Calculated properties

wurtzite InN, substitutional Li impurity at the In site by DD-RSH-CAM => distance from the Li atom to its nearest neighbour, N (charge +2) 1.90 Å, displacement of the Li atom from the lattice site (charge +2) 1.00 Å